Lu3NbN4 (#65), with the lattice vectors of Sc3NbN4 by r²SCAN -> nearest-neighbor distance averaged over all atoms 2.200 Å, Lu-site bond length averaged over the 6 nearest neighbours 2.245 Å
Ca3Al2As4 (#15) by PET-OMat-S (machine-learned potential) -> average volume per atom 24.6 Å³ per atom
CsInSe2 (#15) by optB88-vdW (remark: doubtful: it includes the strain energy of another functional's geometry) -> enthalpy of formation -0.94 eV/atom
Ba2TiS2Se2 (I4/mmm) by DFT-LDA -> DOS within ~0.2 eV of E_F 0.245 states/eV per atom
RbKPtF6 (#149) by SevenNet-0 (machine-learned potential) -> incompressibility 16 GPa
MgPtP (#187) by r²SCAN -> mass density 8.164 g/cm³, nearest-neighbor distance averaged over all atoms 2.519 Å, a-axis length 3.986 Å, cell length c 3.700 Å, Pt-site bond length averaged over the 3 nearest neighbours 2.302 Å
MgAl2O4 spinel (Fd-3m), -3% biaxial strain in the (110) plane, other dimensions held by DSH -> calculated minimum direct band gap 9.608 eV
A15 vanadium-gallium (#223), shear strain of +1.8% between the [110] and [001] directions by HSE (remark: doubtful: the cells may differ in a second way, such as a distortion that only some of them made, so their differences needn't come from the stated change) -> minimum optical phonon frequency ω_min at the Γ point (imaginary modes negative) -147.3 1/cm